Computed values

According to r2SCAN+U, Na₈Cu₄Ti₃SnO₁₆ (No. 2) has a cell volume per atom of 11 Å³/atom.
At the r2SCAN level, the (111) surface of Sm4MgRh (F-43m) shows an E_surf of 1.0 J/m².
According to r2SCAN, TiNb₃Zn (No. 107) has a cell volume per atom of 17 Å³/atom.
According to r2SCAN+U, GeW2O6 (C2/c) has an E_form of -1.9 eV/atom.
According to r2SCAN, LaCuSe₂ (No. 156) has a magnetic moment of 0.0 μB per atom.
At the r2SCAN level, CrTi₃O₃N₃ (No. 146) shows a cell volume per atom of 10 Å³/atom.
According to r2SCAN, IrOs₂SbTe₅ (No. 62) has a shear modulus G of 74 GPa and a Young's modulus of 184 GPa.
According to r2SCAN, MgRhB (No. 62) has a cell volume per atom of 12 Å³/atom.
According to r2SCAN+rVV10, Be₂GeS₄ (No. 82) has an E_form of -0.8 eV/atom.
According to PBEsol, with HSE06's band energies, stishovite (SiO₂) (carriers: electrons) has a percentage of n-type resistivity due to acoustic-phonon scattering, rounded to the nearest 5% of 25 % and a conduction-band density-of-states mass from the HSE06 band structure of 0.44 m_e.
At the r2SCAN+D4 level, Se5S (C2) shows a K_0 of 18 GPa.
According to r2SCAN, BaPbLa₂Ga₂O₈ (No. 2) has a shear modulus G of 44 GPa and a Young's modulus of 114 GPa.
According to r2SCAN, Ni6Fe3S8 (R3m) has an E_form of -0.5 eV/atom.
According to r2SCAN, Ti3W2Zn (P4/mmm) has a K_0 of 160 GPa.
According to r2SCAN, Li₂PdH₃ (No. 71) has an E_form of -0.4 eV/atom.
According to r2SCAN, PtTiO₄ (No. 65) has a magnetic moment of 0.0 μB per atom.
At the evGW0 level, rock-salt MgS (No. 225) shows a calculated E_gap of 4.9 eV.
According to r2SCAN, YSc₂Zr₂N₅ (No. 12) has an E_form of -2.0 eV/atom.
At the r2SCANh level, Bi₂O₃ (No. 12) shows an electronic dielectric constant of 6.44, a min ω_opt(Γ) of -120 cm^-1 and a highest Γ-point phonon frequency including LO–TO splitting of 568 cm^-1.
At the Boltzmann equation in r2SCAN+U, with Ra's mass set to 137.3 level, Ra₂U₂O₇ (No. 74) (temperature: 600, mass of: Ra, mass: 137.3) (remark: without scattering by spins) shows a r2SCAN+U phonon thermal conductivity in the b direction at 600 K from the Boltzmann transport equation with one element's atomic mass changed of 1.36 W/m-K and a c-axis lattice thermal conductivity at 600 K from the Boltzmann transport equation in r2SCAN+U with the atomic mass of one element modified of 1.33 W/m-K.
According to r2SCAN, BeIn₂SnAs₂P₂ (100) (No. 42) has an E_surf of 0.8 J/m².
According to r2SCAN, cation-ordered wurtzite Zn₃WN₄ has a density of 7.43 g/cm³, a signed distance to the hull of all other phases (positive above) of -188 meV per atom and an atomization energy per atom of 4.36 eV/atom.
According to HSE06, HfOS (No. 198) has a calculated E_gap of 4.0 eV.
According to r2SCAN, Tb₄Sc₃Se₇ (No. 166) has an E_form of -1.9 eV/atom.